crystal; space group; case; functional; remark; result
ordered Mg0.5Cd0.25Zn0.25Te(11-20); R3m; 11.2 Å slab; r2SCAN; -; ionization energy 5.7 eV
HfFe2Ni3; Imm2; -; PBEsol+DMFT; -; "largest lasting moment of a d shell in the paramagnet 1.783 μB; largest instantaneous moment of a d shell 2.313 μB; mass enhancement of the quasiparticles 3.538"
FePt2(101); I4/mmm; 13.2 Å slab; PBEsol; -; work function 5.0 eV
CsGaS3; P2_1/c; Sn-for-Ga substitution, substitution level 1/8; r2SCAN; -; "net spin moment of the cell 1 μB; largest spin moment on one atom 0.173 μB"
Pb3Sn3SeTe5(110); P2/m; 11.6 Å slab; HSE06; -; computed band gap 0.6 eV
Y5Ru4Ni(110); P4/mmm; 4.8 Å slab; PBEsol; -; surface energy 1.4 J/m²
Pd7InSb2As2; C2/m; (100) surface, 8.1 Å film; PBEsol; -; density of states within about 0.2 eV of the Fermi level 0.393 states/eV per atom
Cu3AsS4; P-43m; neutral As antisite on the S site, relative to the pure elements, supercell of 32 atoms; HSE06; doubtful: it includes the strain energy of another functional's geometry; formation energy 1.4 eV
Fe4CoAl2(0001); R-3m; 11.5 Å slab; LDA; -; magnetic moment 1.1 μB per atom
MgCdSe2; R-3m; (11-20) surface, 3.9 Å film; r2SCAN; -; "mean distance to the nearest neighbour 2.533 Å; distance between the film's outermost nuclei 2.390 Å; shortest distance between two atoms 2.516 Å"
Ti5C4O; R-3m; neutral vacant C site (site 1 of 2), relative to the pure elements, supercell of 40 atoms; PBEsol; -; formation energy 1.4 eV
Ti3Nb2CN4; C2/m; Hf substituting for Ti (next to 2 C and 4 N), 11.1% Hf; PBEsol; -; density of states within about 0.4 eV of the Fermi level 0.390 states/eV per atom
NiAu2; C2/m; -; PBEsol; -; bulk modulus 185 GPa
β-molybdenum diboride; -; Cd-for-Mo substitution, substitution level 1/8; AM05; -; density of states within about 0.4 eV of the Fermi level 0.257 states/eV per atom
ordered W1.5Mo0.5Cr(110); P4/mmm; 4.3 Å slab; HSE12+SOC; doubtful: it includes the strain energy of another functional's geometry; surface energy 3.6 J/m²
CaZrNbVO8; I-4m2; -; BEEF-vdW; -; formation energy -2.9 eV per atom